DFT results

We ran rev-vdW-DF2 on Ge substituting for one Mo atom in the first layer of the Mo(111) surface and found that its height h of Ge above the top atoms of the bare surface is 0.13 Å, its off-centre displacement of the germanium atom is 0.13 Å, its nearest-neighbor Ge–Mo distance is 2.65 Å, its QTAIM charge of Ge is -0.43 e and its maximum displacement of the host atoms is 0.07 Å.
When Ge in place of one Ni atom 0.3 Å below the Ni/Si-terminated NiSi(111) surface (axes b < a < c) is calculated with rev-vdW-DF2, the height h of Ge above the top atoms of the bare surface is 0.42 Å, the off-centre displacement of the germanium atom is 0.76 Å, the nearest-neighbor Ge–Si distance is 2.47 Å, the nearest-neighbor Ge–Ni distance is 2.73 Å, the QTAIM charge of Ge is -0.01 e and the maximum displacement of the host atoms is 0.43 Å.